First-principles data

1. 3C-SiC (No. 216), Al-on-C substitution, 1 × 10^20 defects per cm^3, each with charge +1 and 2 unpaired electrons, no phonon scattering by free carriers: HSE06 (partly with r²SCAN force constants) + T-matrix and Boltzmann transport (remark: the same calculation in r2SCAN missed its lab check on dopants that give free carriers; the defect's scattering is probably a little low; leaves out scattering by the defect's spin or reorientation; may not be converged in the phonon mesh; rough, as its electronic state depends on the k-points) loss of lattice thermal conductivity (LTC) at room temperature 64 %, additional thermal resistivity at room temperature 3.3 m K/kW